a-InGaZnO4, In atom (with a share of the trapped electrons; neighbours O at 2.15, 2.15, 2.22, 2.23 and 2.50 Å; nearest metal In at 2.98 Å; 2.0 Å from the defect) at an O vacancy holding one H (charge -1; as H on metal; the missing O was bonded to 2 Ga and 1 Zn; nearest metals In at 2.0 Å, In at 2.1 Å, In at 2.4 Å, Ga at 2.8 Å and Ga at 3.5 Å) by HSE06 on r²SCAN geometries (remark: such values missed their lab check, which had only other elements; a learned potential made the glass; it may ionize in a larger cell; metals trap two of the electrons, and in HSE06 such forms are almost never as stable as charge +1) -> C_Q (e²qQ/h) of ¹¹⁵In 170 MHz, asymmetry parameter η of the electric field gradient tensor 0.70